r2SCAN+rVV10 predicts that BaCuAmSe3 (Cmcm) has an E_f of -1.7 eV/atom.

r2SCAN predicts that triclinic In5Ga2Sn (P-1) has an E_f of 0.1 eV/atom.